{"formula": "alpha-quartz SiO2", "sg": "P3221", "case": "point defect Y_Si, total magnetic moment 1 μB for q = 0 and 0 μB for q = -1", "xc": "DD-r²SCAN", "remark": "it has rearranged away from the named sites; one vibration describes it poorly; such values missed their lab check", "Huang–Rhys factor S for relaxation in charge state 0 from the geometry of charge state -1": 64, "effective phonon energy ħΩ in charge state 0, along the 0/-1 configuration coordinate [meV]": 22, "Huang–Rhys factor S for relaxation in charge state -1 from the geometry of charge state 0": 110, "effective phonon energy ħΩ in charge state -1, along the 0/-1 configuration coordinate [meV]": 26, "emission linewidth at 0 K for electron capture by the 0 charge state [eV]": 0.53, "PL FWHM (0 K, hole capture, initial charge -1) [eV]": 0.54}
{"formula": "sinoite (Si2N2O)", "case": "point defect V_Si, net magnetization 0 μB (q = -2), 1 μB (q = -3), metastable geometry for q = -3", "xc": "DD-r²SCAN", "remark": "a lower electronic state was found; one vibration describes it poorly; such values missed their lab check", "Huang–Rhys factor S for relaxation in charge state -2 from the geometry of charge state -3": 36, "effective phonon energy ħΩ in charge state -2, along the -2/-3 configuration coordinate [meV]": 77, "Huang–Rhys factor S for relaxation in charge state -3 from the geometry of charge state -2": 110, "effective phonon energy ħΩ in charge state -3, along the -2/-3 configuration coordinate [meV]": 32}
{"formula": "monoclinic HfO2", "case": "point defect C_O, O site surrounded by 4 Hf atoms averaging 2.20 Å away, m_tot(q = 0) = 0 μB, m_tot(q = -1) = 1 μB", "xc": "HSE06 hybrid DFT", "remark": "one charge is never the lowest (negative U); a lower electronic state was found; one vibration describes it poorly; from an extrapolated curve; such values missed their lab check", "Huang–Rhys factor S for relaxation in charge state -1 from the geometry of charge state 0": 110}
{"formula": "rock-salt MgO", "case": "point defect P_O, total magnetic moment 0 μB for q = +3 and 1 μB for q = +2", "xc": "r2SCAN meta-GGA", "remark": "it has rearranged away from the named sites; a lower electronic state was found; one charge is never the lowest (negative U); one vibration describes it poorly; such values missed their lab check", "Huang–Rhys factor S for relaxation in charge state +3 from the geometry of charge state +2": 55, "effective phonon energy ħΩ in charge state +3, along the +3/+2 configuration coordinate [meV]": 40, "Huang–Rhys factor S for relaxation in charge state +2 from the geometry of charge state +3": 89, "effective phonon energy ħΩ in charge state +2, along the +3/+2 configuration coordinate [meV]": 31}
{"formula": "beta-Si3N4", "sg": "P63/m", "case": "point defect C_i, net magnetization 1 μB (q = +1), 2 μB (q = 0), metastable geometry for q = +1", "xc": "HSE06 hybrid DFT", "remark": "one vibration describes it poorly; from an extrapolated curve; such values missed their lab check", "Huang–Rhys factor S for relaxation in charge state +1 from the geometry of charge state 0": 17}
{"formula": "zinc-blende GaP", "sg": "F-43m", "case": "Zn_Ga-O_P, total magnetic moment 0 μB for q = 0 and 1 μB for q = -1", "xc": "HSE06 hybrid DFT", "remark": "one charge is never the lowest (negative U); one vibration describes it poorly; such values missed their lab check", "Huang–Rhys factor S for relaxation in charge state 0 from the geometry of charge state -1": 34, "effective phonon energy ħΩ in charge state 0, along the 0/-1 configuration coordinate [meV]": 20, "Huang–Rhys factor S for relaxation in charge state -1 from the geometry of charge state 0": 6.8, "effective phonon energy ħΩ in charge state -1, along the 0/-1 configuration coordinate [meV]": 16, "PL FWHM (0 K, hole capture, initial charge -1) [eV]": 0.14}
{"formula": "diamond cubic Si", "case": "point defect Nb_Si, total magnetic moment 0 μB for q = +1 and 1 μB for q = 0", "xc": "HISS", "remark": "one vibration describes it poorly; such values missed their lab check", "Huang–Rhys factor S for relaxation in charge state +1 from the geometry of charge state 0": 11, "effective phonon energy ħΩ in charge state +1, along the +1/0 configuration coordinate [meV]": 16, "Huang–Rhys factor S for relaxation in charge state 0 from the geometry of charge state +1": 35, "effective phonon energy ħΩ in charge state 0, along the +1/0 configuration coordinate [meV]": 15, "emission linewidth at 0 K for electron capture by the +1 charge state [eV]": 0.04}
{"formula": "zircon-type HfSiO4", "case": "point defect V_Hf, total magnetic moment 0 μB for q = -2 and 1 μB for q = -3", "xc": "HISS", "remark": "a lower electronic state was found; one charge is never the lowest (negative U); one vibration describes it poorly; such values missed their lab check", "Huang–Rhys factor S for relaxation in charge state -2 from the geometry of charge state -3": 34, "effective phonon energy ħΩ in charge state -2, along the -2/-3 configuration coordinate [meV]": 104, "Huang–Rhys factor S for relaxation in charge state -3 from the geometry of charge state -2": 150, "effective phonon energy ħΩ in charge state -3, along the -2/-3 configuration coordinate [meV]": 34}
{"formula": "InGaZnO4", "sg": "P2/m", "case": "Sn on Ga's site next to a vacancy of O, with its cations ordered, on the O site with 1 Ga + 3 In neighbours at a mean 2.15 Å, net spin 0 μB at charge +3 and 1 μB at charge +2, in a metastable form at charge +2", "xc": "DD-r²SCAN", "remark": "one charge is never the lowest (negative U); the pair isn't bound at some charges; one vibration describes it poorly; from an extrapolated curve; such values missed their lab check", "Huang–Rhys factor S for relaxation in charge state +2 from the geometry of charge state +3": 61}
{"formula": "wurtzite AlN", "sg": "P63mc", "case": "Sn on Al's site, net spin 1 μB at charge 0 and 0 μB at charge -1", "xc": "DD-r²SCAN", "remark": "one charge is never the lowest (negative U); one vibration describes it poorly; such values missed their lab check", "Huang–Rhys factor S for relaxation in charge state 0 from the geometry of charge state -1": 33, "effective phonon energy ħΩ in charge state 0, along the 0/-1 configuration coordinate [meV]": 36, "Huang–Rhys factor S for relaxation in charge state -1 from the geometry of charge state 0": 27, "effective phonon energy ħΩ in charge state -1, along the 0/-1 configuration coordinate [meV]": 50, "PL FWHM (0 K, hole capture, initial charge -1) [eV]": 0.51}
{"formula": "diamond-cubic Ge", "sg": "Fd-3m", "case": "point defect S_Ge, total magnetic moment 1 μB for q = +1 and 0 μB for q = 0", "xc": "HISS", "remark": "it has rearranged away from the named sites; one vibration describes it poorly; such values missed their lab check", "Huang–Rhys factor S for relaxation in charge state +1 from the geometry of charge state 0": 36, "effective phonon energy ħΩ in charge state +1, along the +1/0 configuration coordinate [meV]": 15, "Huang–Rhys factor S for relaxation in charge state 0 from the geometry of charge state +1": 16, "effective phonon energy ħΩ in charge state 0, along the +1/0 configuration coordinate [meV]": 15}
{"formula": "4H-SiC", "case": "H_i-P_Si, hexagonal Si site, spin moment 0 μB in charge state +2 and 1 μB in charge state +1, metastable in charge state +2", "xc": "DD-r²SCAN", "remark": "one charge is never the lowest (negative U); the pair isn't bound at some charges; one vibration describes it poorly; such values missed their lab check", "Huang–Rhys factor S for relaxation in charge state +2 from the geometry of charge state +1": 11, "effective phonon energy ħΩ in charge state +2, along the +2/+1 configuration coordinate [meV]": 121, "effective phonon energy ħΩ in charge state +1, along the +2/+1 configuration coordinate [meV]": 114}
{"formula": "monoclinic ZrO2", "sg": "P21/c", "case": "Li on Zr's site, net spin 0 μB at charge -1 and 1 μB at charge -2", "xc": "r2SCAN meta-GGA", "remark": "one charge is never the lowest (negative U); one vibration describes it poorly; from an extrapolated curve; such values missed their lab check", "Huang–Rhys factor S for relaxation in charge state -1 from the geometry of charge state -2": 31, "Huang–Rhys factor S for relaxation in charge state -2 from the geometry of charge state -1": 110}
{"formula": "beta-Ga2O3", "case": "point defect As_O, 3-fold Ga-coordinated O site, mean distance 1.91 Å, total magnetic moment 0 μB for q = +1 and 1 μB for q = 0, metastable configuration for q = +1", "xc": "HSE06 hybrid DFT", "remark": "a lower electronic state was found; one charge is never the lowest (negative U); one vibration describes it poorly; such values missed their lab check", "Huang–Rhys factor S for relaxation in charge state +1 from the geometry of charge state 0": 35, "effective phonon energy ħΩ in charge state +1, along the +1/0 configuration coordinate [meV]": 45, "effective phonon energy ħΩ in charge state 0, along the +1/0 configuration coordinate [meV]": 39}
{"formula": "wurtzite GaN", "case": "H_i-V_N, total magnetic moment 0 μB for q = +2 and 1 μB for q = +1", "xc": "r2SCAN meta-GGA", "remark": "one charge is never the lowest (negative U); one vibration describes it poorly; such values missed their lab check", "Huang–Rhys factor S for relaxation in charge state +2 from the geometry of charge state +1": 33, "effective phonon energy ħΩ in charge state +2, along the +2/+1 configuration coordinate [meV]": 33, "effective phonon energy ħΩ in charge state +1, along the +2/+1 configuration coordinate [meV]": 40, "PL FWHM (0 K, hole capture, initial charge +1) [eV]": 0.46}
{"formula": "zinc-blende GaAs", "sg": "F-43m", "case": "interstitial Ni, net spin 1 μB at charge +1 and 0 μB at charge 0, in a metastable form at charge 0", "xc": "r2SCAN meta-GGA", "remark": "one charge would lose its carrier to a band; one vibration describes it poorly; from an extrapolated curve; such values missed their lab check", "Huang–Rhys factor S for relaxation in charge state +1 from the geometry of charge state 0": 47}